Calculated properties

## gas-phase reaction SnH2Br2 → SnH2Br + Br
PBE0-D3(BJ) results
BDE_298: 321.0 kJ mol⁻¹
entropy of reaction, ΔS<sub>rxn</sub> (T = 298 K, P = 1 bar): 138 J/(mol K)

## cubic InP (space group #216), Cu-on-In substitution, charge state -2
HSE06 hybrid DFT results
onsite force constant Φ<sub>ii</sub> of the copper atom along any direction: 4.5 eV/Å²

## Hf<sub>0.5</sub>Zr<sub>0.5</sub>O<sub>2</sub> (orthorhombic, (100) orientation) on SiO<sub>2</sub> (amorphous), Zr atom (bonded to 7 O at 2.03 to 2.26 Å; 5.4 Å from the defect's centre; 6.3 Å into the orthorhombic Hf0.5Zr0.5O2 from the interface) at interstitial H (charge +1; 2.2 Å into the orthorhombic Hf0.5Zr0.5O2 from the interface) in a stack
r²SCAN ΔSCF on HSE06 geometries results
remark: atoms' shifts narrowly missed their lab check; one small model of the interface; the alloy is an ordered stand-in
ΔE<sub>B</sub>(Zr 3d) relative to the same atom in the defect-free system: 0.15 eV

## lithium niobium oxide LiNbO<sub>3</sub> (space group #161), LiNbO<sub>3</sub> structure, under uniaxial tensile stress along [0001]
HSE06 on r²SCAN geometries results
remark: past the first instability in r2SCAN; on a coarse k-mesh that may miss the band edges
E<sub>g</sub> at the highest stress reached with r2SCAN: 5.12 eV

## amorphous In-Zn oxide (In:Zn = 1:3), O atom (bonded to 1 In and 3 Zn; 2.69 Å from the defect) at interstitial H (charge +1; as a hydroxyl; nearest metals Zn at 2.5 Å, Zn at 2.5 Å, Zn at 2.6 Å, Zn at 2.6 Å and Zn at 2.6 Å)
r2SCAN meta-GGA results
remark: not checked against measurements; a learned potential made the glass; includes a lasting rearrangement of the glass; without the cell's charged background, about 0.2 eV higher per unit of positive charge; with the core hole its sign may differ
initial-state O 1s core-level binding energy shift relative to the O average in the defect-free film: 0.02 eV
initial-state ΔBE(O 1s) vs. the same atom without the defect: -0.15 eV

## gaseous MoOClI, name: chloroiodooxomolybdenum
r²SCAN-D4//ωB97X-D3(BJ) results
remark: the singlet is spin-contaminated, so the true gap is probably about twice this
electronic energy difference (singlet minus triplet): 0.18 eV

## TiN (space group Fm-3m), interstitial Ru
r2SCAN meta-GGA results
remark: not checked against measurements
dissolution energy of Ru, referenced to bulk Ru: 9.60 eV

## ruthenium (0001) surface with an ordered (2×2) oxygen adlayer in hcp hollows at 1/4 monolayer coverage, reaction SiMe3(NMe2) → C5H14NSi* + H* (by C-H scission, on the surface's metal atoms; SiMe3(NMe2) = (dimethylamino)trimethylsilane), cell footprint 1.01 nm²
r²SCAN+rVV10 results
d<sub>TS</sub>(C–H) of the bond cleaved in the reaction: 1.75 angstrom
lower limit on the imaginary-mode wavenumber at the TS: 729 cm-1
ΔE<sub>ZPE</sub> of the transition state with respect to the isolated reactants: -0.15 eV

## HS⁻ binding to [Ga(H<sub>2</sub>O)<sub>6</sub>]³⁺ in water (giving [Ga(HS)(H<sub>2</sub>O)<sub>5</sub>]²⁺ + H<sub>2</sub>O), ligand, in any protonation state: sulfide
ωB97M-V/SMD//B3LYP-D4 with 12 explicit outer waters plus a DLPNO-CCSD(T) correction found without them results
remark: the same calculation in ωB97M-V/SMD missed its lab check; the method's mean absolute error on like measurements is 2.3 log units
common logarithm of the equilibrium binding constant at 25 °C: 7.4

## the reaction Cu(P(CH3)3)* → Cu* + P(CH3)3* on Al-terminated θ-CuAl2(001) precovered with 10.9 Al per nm², 1.46 nm² cell
rev-vdW-DF2 results
stretched Cu-P bond length in the TS geometry (bond breaking): 2.78 angstrom
absolute value of the transition-state imaginary frequency, frozen slab: 89 cm-1
net Bader charge of the adsorbate at the transition state: -1.43 e
change in forward activation energy on including zero-point energy: -0.03 eV

## the aqueous half-reaction [Mn(OH)4(H2O)2]⁻ + H⁺ + e⁻ ⇌ [Mn(OH)3(H2O)]⁻ + 2 H2O
r²SCAN-D4/SMD//B3LYP-D4 with no outer waters results
remark: the same calculation in ωB97M-V/SMD missed its lab check; the method's mean absolute error on like measurements is 0.26 V; a structure keeps a stray imaginary mode
standard electrode potential relative to the standard hydrogen electrode (SHE): -0.17 V

## (0001) slab in vacuum with 6 cation layers cleaved from bulk wurtzite AlN (space group P6_3mc), 4 each of Cl⁻ and H⁺ adsorbed on the positive and negative surfaces, respectively, per 2×2 cell of 33 Å²
LDA on r²SCAN+rVV10 geometries results
remark: not checked against measurements; unsure, as the film's gap is nearly or fully closed in r2SCAN+rVV10; includes the effect of the field from its faces' net charge
slab energy in excess of the bulk crystal and free HCl at 0 K, divided by the total area of both surfaces: 0.186 J m⁻²
E − E(bulk P63mc wurtzite + free HCl) at 0 K: 32.2 meV per cation
HCl adsorption energy per pair of charges placed on the faces, relative to the clean slab (negative if exothermic): -3.666 eV

## O_i defect in amorphous In-Ga-Zn oxide, cation ratio In:Ga:Zn = 1:3:6, at a site where it rests at charge 0 as a peroxide ion, with O bonded to Ga at 1.92 Å, Zn at 2.23 Å, and O bonded to Ga at 1.92 Å, Ga at 1.94 Å, Fermi level at the conduction band minimum, against ½O2
r2SCAN meta-GGA results
remark: a learned potential made the glass; not checked against measurements, and a related check on crystals missed; one site in one model
E<sub>form</sub>, charge state 0: 1.00 eV
E<sub>form</sub>, charge state -2: -1.19 eV

## CH<sub>3</sub>N(C)CH<sub>3</sub>* → CH<sub>3</sub>N(C)CH<sub>2</sub>* + H* on W(110)
optB88-vdW//rev-vdW-DF2 results
remark: not checked against measurements
reaction energy relative to isolated adsorbed species, without coadsorbate interactions: -0.32 eV

## reaction Mo(CH2CHCH2)Cp(CO)* → Mo(CH2CHCH2)(CO)* + (Cp)* on Mo(110)
r²SCAN+rVV10//rev-vdW-DF2 results
remark: this method puts whole depositions too far uphill
reaction energy relative to isolated adsorbed species, without coadsorbate interactions: -0.52 eV

## intermetallic LaCu<sub>2</sub> (space group #191), r2SCAN-relaxed structure
r²SCAN+SOC + Boltzmann transport with a constant mean free path results
remark: not checked against measurements
relative resistivity change in a transverse magnetic field (orbital effect, averaged over three axes, B times mean free path of 100 T nm): 0.88 %
relative resistivity change in a transverse magnetic field (orbital effect, averaged over three axes, B times mean free path of 1000 T nm): 33 %
orbital contribution to the longitudinal magnetoresistance at Bλ = 100 T nm, averaged over x, y and z: 0.38 %
orbital contribution to the longitudinal magnetoresistance at Bλ = 1000 T nm, averaged over x, y and z: 10 %

## Si(100)-(2×1) with two H per dimer, one on each dimer atom, Si2Cl6 adsorbed, A = 1.18 nm², P = 10 Pa
transition-state theory on r²SCAN+rVV10 results
remark: not checked against measurements
log10 of the equilibrium site occupancy (fraction of sites) by the intact molecule at 250 °C, neglecting reactions: -9.6

## alpha-quartz SiO2 (space group P3221), S on O's site next to interstitial H, charge +1, C1 symmetry, local vibrational mode: the 2nd highest of 2, a bend or wag of H across its bond to S, in a phonon gap
HSE06 at r²SCAN's lattice results
remark: its lab check passed, but had no case like this; may lie within the host's longitudinal optical band
harmonic frequency ω: 885 cm-1

## breakup of the free negative ion ZrCl<sub>4</sub>(PH<sub>3</sub>)⁻ into ZrCl<sub>3</sub>(PH<sub>3</sub>) and Cl⁻ fragments
ωB97M-V//ωB97X-D3(BJ) results
remark: not checked against measurements
dissociation energy D_0: 2.69 eV

## calcium- and zirconium-codoped wurtzite AlN, with 8.33% and 8.33% of cation sites occupied, respectively, fully relaxed, single Al<sub>40</sub>Ca<sub>4</sub>Zr<sub>4</sub>N<sub>48</sub> SQS, single domain
HSE06 hybrid DFT results
remark: the same calculation in r2SCAN+rVV10 missed its lab check
piezo coefficient d33: 9.2 pm/V
piezo coefficient d31: -3.7 pm/V
piezo coefficient d15: -3.5 pm/V
thin-film piezoelectric coefficient d33,f along c, substrate-clamped: 6.13 pm/V

## m-HfO<sub>2</sub>, Au at an interstitial site, net spin moment: 0 μB for charge +3, 1 μB for charge +2
DD-r²SCAN results
remark: one charge is never the lowest (negative U); such barriers missed their lab check, and real ones can be far lower
ΔE<sub>b</sub> for e⁻ capture (Marcus), initial charge state +3: 1.26 eV

## N-doped Ge (Fd-3m, 3.4×10²⁰ cm⁻³, 0.781 at.% substitutional N), periodic dopants in the neutral charge state, undoped r2SCAN lattice vectors, spin-orbit effects omitted, bottom of the conduction band taken at L
r2SCAN meta-GGA results
remark: not checked against measurements; the band edge that is followed isn't the host's outermost in this method
calculated change in the gap between the host-like VBM and CBM on doping: 0.028 eV

## alpha-Al<sub>2</sub>O<sub>3</sub> (space group #167), C-on-Al substitution paired with H at an interstitial site, charge -1, spin 1/2, about C1 symmetry, nucleus: Al with 6 O at 1.84 to 2.13 Å, 3.08 Å from the atom with the most spin
r²SCAN on HSE06 geometries results
remark: this charge is never the stable one
²⁷Al C<sub>Q</sub>: 4.97 MHz
spin density integrated over the atom's Voronoi cell: 0.004 electrons

## monoclinic (P21/c) Hf0.5Zr0.5O2 with Ga on 6.25% of the cation sites and compensating vacancies on 1.56% of the O sites, stress-free, one quasi-random Hf15Zr15Ga2O63 cell
HSE06 hybrid DFT results
tr(ε^S)/3 (static, relative): 17.9
minimum principal value of the static relative permittivity tensor at fixed strain: 15.4
intermediate principal component of the static permittivity tensor (clamped): 18.4
highest principal static k value at fixed strain: 20.0

## HfO<sub>2</sub> (amorphous) on MoS<sub>2</sub> (monolayer), O atom (bonded to 2 Hf at 1.94 to 1.99 Å with an angle of 110°; 0.0 Å from the defect's centre; 1.2 Å into the amorphous HfO2 from the interface) at an O dangling bond (backed by two Hf) (charge -1; 1.2 Å into the amorphous HfO2 from the interface) in a stack
HSE06 ΔSCF on HSE06+D3(BJ) geometries results
remark: atoms' shifts narrowly missed their lab check; one small model of the interface
O 1s BE shift (reference: mean peak position inside the amorphous HfO<sub>2</sub>, defect absent): -0.98 eV

## ZrO<sub>2</sub> (polar orthorhombic, Pca2_1) co-doped with La on 3.12% and Al on 3.12% of cation sites, with charge-compensating vacancies on 1.56% of the O sublattice, zero stress, one Zr<sub>30</sub>LaAlO<sub>63</sub> special quasirandom structure (SQS)
HSE06 hybrid DFT results
remark: not checked against measurements
average ion-clamped dielectric constant ε<sub>∞</sub>: 4.63

## non-crystalline In-Zn oxide of metal composition In:Zn = 1:2, Zn atom (neighbours O at 1.95, 1.99, 2.06 and 2.09 Å; nearest metal Zn at 2.89 Å), pristine structure from quench run 1
r²SCAN ΔSCF results
remark: not checked against measurements; a learned potential made the glass
Zn 2p chemical shift in binding energy, referenced to the average of all Zn sites in the defect-free film: 0.35 eV

## gas-phase reaction Ge(OEt)4 + HF → GeF(OEt)3 + EtOH
transition-state theory on r²SCAN-D4//PBE0-D3(BJ) results
remark: not checked against measurements; the barrier from the reactants' complex may be much higher
log10(k′/s⁻¹), with k′ the pseudo-first-order rate constant at 100 Pa co-reactant and 200 °C: 1.6
log10(k′/s⁻¹), with k′ the pseudo-first-order rate constant at 100 Pa co-reactant and 300 °C: 1.9
log10(k′/s⁻¹), with k′ the pseudo-first-order rate constant at 100 Pa co-reactant and 400 °C: 2.0

## Si2N2O (space group Cmc21), N on O's site next to O on N's site, charge 0, atom: Si with 4 N at 1.63 to 1.75 Å, 1.6 Å from the defect
r2SCAN meta-GGA results
net Bader charge on Si in the ground state: 3.09 e
Δq<sub>Bader</sub>(Si) relative to the pristine bulk: -0.04 e

## gas-phase negative ion formation via e⁻ + SiH<sub>2</sub>FBr → SiHFBr⁻ + H
B2GP-PLYP-D3(BJ)//ωB97X-D3(BJ) results
remark: not checked against measurements
0 K thermochemical threshold energy: 1.74 eV

## CoF2 (space group P42/mnm)
rev-vdW-DF2 results
remark: open d shells are described poorly without a U
closest Co–Co separation: 3.200 angstrom
shortest cobalt-fluorine distance: 2.005 angstrom
closest F–F separation: 2.614 angstrom

## free-electron attachment to vapor-phase SnCl<sub>2</sub>(OH<sub>2</sub>) releasing one chlorine atom and leaving SnCl(OH<sub>2</sub>)⁻ as a loosely bound adduct of its fragments
ωB97M-V//ωB97X-D3(BJ) results
remark: not checked against measurements
0 K thermochemical threshold energy: 2.88 eV